| compound | symmetry | case | functional | remark | result |
|---|---|---|---|---|---|
| pristine iridium (111) substrate | - | C atom (bonded to 3 H and Al) of intact adsorbed AlMe2(OiPr), coverage 0.98 per nm² | r²SCAN ΔSCF on r²SCAN+rVV10 geometries | not checked against measurements; partly dissociated, with a bond stretched by over 18% | core-level C 1s binding-energy shift (relative to C bonded to 3 H and Al in gaseous AlMe2(OiPr), after adding the adsorbate-free surface's work function) -0.99 eV; initial-state part of the C 1s shift (relative to C bonded to 3 H and Al in gaseous AlMe2(OiPr), after adding the adsorbate-free surface's work function) 0.92 eV; final-state (screening) part of the C 1s shift (relative to C bonded to 3 H and Al in gaseous AlMe2(OiPr), after adding the adsorbate-free surface's work function) -1.91 eV |
| monoclinic HfO2 | P21/c | Pd on Hf's site, net spin 1 μB at charge -3 and 0 μB at charge -4 | HSE | it has rearranged away from the named sites | mass-weighted displacement ΔQ between the charge states (-3/-4) 12.95 amu^½ Å; largest displacement of an atom between the charge states (-3/-4) 1.11 Å |
| wurtzite beryllium monoxide | - | Zn replacing Be | DD-RSH-CAM | - | distance from the Zn atom to its nearest neighbour, O (charge +2) 1.80 Å; displacement of the Zn atom from the lattice site (charge +2) 0.19 Å; distance from the Zn atom to its nearest neighbour, O (charge +1) 1.84 Å; displacement of the Zn atom from the lattice site (charge +1) 0.19 Å; distance from the Zn atom to its nearest neighbour, O (charge 0) 1.88 Å; displacement of the Zn atom from the lattice site (charge 0) 0.01 Å |
| wurtzite AlN with Mg on 25% of the cation sites and Mo on 8.33% of the cation sites | - | stress-free, one quasi-random Al32Mg12Mo4N48 cell, uniform polarization reversal through the layered hexagonal structure | HSE06 on r²SCAN+rVV10 geometries | not checked against measurements; an electronic state is unsure; a structure wasn't relaxed in its final electronic state; sensitive to the k-mesh or electronic state | switching barrier 107.1 meV per formula unit |